According to BEEF-vdW, the (10-10) surface of Cs2InBiI6 [R-3] (7.7 Å film) has a CBM depth below vacuum of 4.03 eV.
According to rSCAN, a (010) slab of BaAg2GeS4 [I222] (10.3 Å thick) has a CBM depth below vacuum of 3.94 eV.